crystal; space group; method; plasma energy ħω_p [eV]; vF,rms [×10⁵ m/s]; ρλ [×10⁻¹⁶ Ω m²]; lowest plasma frequency ωp [eV]; largest principal plasma frequency [eV]; ρλ product along the best axis [×10⁻¹⁶ Ω m²]; experimental value
AgCu2GeF8; P-1; r2SCAN+U; 0.41; 0.48; 150; 0.25; 0.49; 106; -
ScTi2Zn6; P6/mmm; r2SCAN meta-GGA; 3.90; 4.16; 14.2; 2.95; 5.30; 7.66; -
MgNi4As2; P4_2/mnm; r2SCAN meta-GGA; 3.61; 3.57; 15.2; 3.25; 4.24; 12.5; -
Fe; R-3m; r2SCAN meta-GGA; 6.48; 4.72; 7.98; 6.06; 6.67; 7.45; Fe (Im-3m): plasma energy = 3.94 eV (from infrared Drude fit, optical)